## Ti2PtPd (space group Cmmm), Cd_Pd, 1 out of 8
r2SCAN+SOC results
density of states within about 0.4 eV of the Fermi energy: 1.049 states/eV per atom

## Ba2IrO4 (space group I4/mmm), (001) surface, 19.8 Å film
r2SCAN+rVV10 results
E_vac − EF: 2.21 eV

## Mg5La6Ag (space group Cmmm), (100) facet, film thickness 8.2 Å
PBEsol results
density of states within about 0.2 eV of the Fermi energy: 1.153 states/eV per atom

## Mg2C3 (space group Pnnm), Re_Mg, x_Re = 6.25%
r2SCAN+D3(BJ) results
total magnetic moment per cell: 1 Bohr magnetons
maximum local spin moment: 0.362 Bohr magnetons

## NiMo3Al2B4 (space group Cm)
SevenNet-l3i5 (machine-learned potential) results
transverse acoustic velocity vT in polycrystalline form: 3.687 km/s
elastic Debye temperature θD: 556.1 K

## ScHf2ZrN4 (space group P2/m), O_N (next to 3 Hf, 1 Sc and 2 Zr), 1 out of 16
r2SCAN results
cell parameter a: 5.548 Å
lattice parameter b: 3.204 Å
lattice parameter c: 5.560 Å
mean dopant–neighbour distance over the 6 closest atoms: 2.339 Å
volumetric strain based on volume per atom: 0.075 %

## Y2Ni4ZnAs3 (space group P-4m2), neutral Ni interstitial, 30-atom cell
r2SCAN results
density of states within about 0.4 eV of the Fermi energy: 0.497 states/eV per atom

## LiTiIrSn (space group F-43m)
mBJ results
median photon energy hν for optical transitions: 3.157 eV